First-principles data

1. PdS2 (Pbca), -1% uniaxial strain along [001]: PBE+D3(BJ) (remark: doubtful: the k-mesh, or the interpolation on it, may be too coarse) strain energy E_s 0.156 meV atom⁻¹, tension-positive uniaxial stress -0.286 GPa
2. intermetallic ZrZn (Pm-3m, #221): PET-OMat-S (machine-learned potential) (remark: without LO-TO splitting) highest Γ-point phonon frequency 172 cm-1
3. aluminum nitride, freestanding sheet: r²SCAN+D4 lowest Γ-point phonon frequency excluding acoustic modes (imaginary reported as negative) 440.6 cm-1
4. HfZrGe2Se8 (C222), at 4 GPa: GGA-PBEsol volume per atom 22 A^3/atom
5. CuSnO2 (copper tin oxide) (P4mm, #99), -3.6% (001) biaxial strain, out-of-plane dimension fixed: rev-vdW-DF2 DOS near E_F (about ±0.2 eV) 0.242 states/eV per atom, mean Fermi velocity ⟨v_F⟩ 5.104 10⁵ m/s, strain energy E_s 33.28 meV atom⁻¹, direction-averaged in-plane stress σ_ip (positive for tension) -10.03 GPa
6. Ca6P3Br2Cl (P31m, #157): PET-OMAD-S (machine-learned potential) lowest Γ-point phonon frequency excluding acoustic modes (imaginary reported as negative) 71.05 cm-1
7. intermetallic Au3Ni (Pm-3m, #221), lattice fixed to that of Pt3Ni: SevenNet-0 (machine-learned potential) G_VRH 41.94 GPa, Hill Young's modulus E_H 119.5 GPa, stiffness matrix element C11 298.9 GPa, stiffness matrix element C12 248.8 GPa, stiffness matrix element C44 59.19 GPa, ν_H 0.425
8. Co4HfVSi4 (Cmmm): GGA-PBE DOS near E_F (about ±0.2 eV) 0.591 states/eV per atom, spin polarization near the Fermi level 11.43 %, largest local spin magnetic moment μ_spin 1.045 μ_B
9. CdGePAs (R3m, #160), -3% strain applied along the [0001] axis: GGA-PBEsol volume per atom 24 A^3/atom
10. HfZrVTe6 (hafnium zirconium vanadium telluride) (P3m1, #156), +4.5% strain applied along the [1-100] axis: PBE+D3(BJ) DOS near E_F (about ±0.2 eV) 0.483 states/eV per atom, spin polarization near the Fermi level 40.41 %, largest local spin magnetic moment μ_spin 1.428 μ_B, tension-positive uniaxial stress 2.548 GPa
11. SiCO4 (P4/nbm): LDA electron effective mass m* 0.31 m0
12. ZnPb5S4Se2 (C2/m, #12): SevenNet-l3i5 (machine-learned potential) bulk modulus B_0 21 GPa
13. InAgAsI (R3m, #160), -4.5% (11-20) biaxial strain, out-of-plane dimension fixed: SevenNet-l3i5 (machine-learned potential) strain energy E_s 34.89 meV atom⁻¹, direction-averaged in-plane stress σ_ip (positive for tension) -4.168 GPa
14. MnZnO2 (manganese zinc oxide) (P3m1, #156): SevenNet-l3i5 (machine-learned potential) (remark: without LO-TO splitting) highest Γ-point phonon frequency 467 cm-1
15. Zn2Cr2Ti2O9 (P-3c1): PBE+U a 5.143 Å, cell parameter along the c axis 13.80 Å
16. SbNbO4 (P21/c), started as P-1: GGA-PBEsol relative energy E_rel (reference: P21/c structure) 0.00 meV atom⁻¹